rVV10 gives ZnPbSi4N2 (space group P-6m2) a formation energy of 0.22 eV/atom.
DFT-PBEsol predicts that Ca2CuWO6 (space group C2/m, monoclinic) has a largest spin moment on one atom of 0.583 μB.